Simulation summary

strontium nitride fluoride (Sr₂NF) [R3̄m] by DFT-r2SCAN => first moment of the normalized strontium partial phonon density of states 136 cm⁻¹, first moment of the normalized nitrogen partial phonon density of states 347 cm⁻¹, first moment of the normalized fluorine partial phonon density of states 163 cm⁻¹
Cu₂HgGeTeS₃ [Cm] by DFT-r2SCAN => first moment of the normalized copper partial phonon density of states 111 cm⁻¹, first moment of the normalized mercury partial phonon density of states 57 cm⁻¹, first moment of the normalized germanium partial phonon density of states 191 cm⁻¹, first moment of the normalized tellurium partial phonon density of states 123 cm⁻¹, first moment of the normalized sulfur partial phonon density of states 250 cm⁻¹
YbAg [Pm3̄m] by DFT-r2SCAN => first moment of the normalized ytterbium partial phonon density of states 78 cm⁻¹, first moment of the normalized silver partial phonon density of states 74 cm⁻¹
La₃Pd₄Ge₄ [Immm] by DFT-r2SCAN => first moment of the normalized lanthanum partial phonon density of states 92 cm⁻¹, first moment of the normalized palladium partial phonon density of states 108 cm⁻¹, first moment of the normalized germanium partial phonon density of states 154 cm⁻¹
La₃Au₃Bi₄ [I4̄3d] by r2SCAN+rVV10 => first moment of the normalized lanthanum partial phonon density of states 99 cm⁻¹, first moment of the normalized gold partial phonon density of states 78 cm⁻¹, first moment of the normalized bismuth partial phonon density of states 85 cm⁻¹
Ba₃ThSe₇ [Imm2] by r2SCAN+rVV10 => first moment of the normalized barium partial phonon density of states 87 cm⁻¹, first moment of the normalized thorium partial phonon density of states 100 cm⁻¹, first moment of the normalized selenium partial phonon density of states 126 cm⁻¹
xenon tetrafluoride (XeF₄) [P2₁/c] by r2SCAN+rVV10 => first moment of the normalized xenon partial phonon density of states 170 cm⁻¹, first moment of the normalized fluorine partial phonon density of states 261 cm⁻¹
Ba₅CaTe₆ [C2/m] by r2SCAN+rVV10 => first moment of the normalized barium partial phonon density of states 83 cm⁻¹, first moment of the normalized calcium partial phonon density of states 128 cm⁻¹, first moment of the normalized tellurium partial phonon density of states 83 cm⁻¹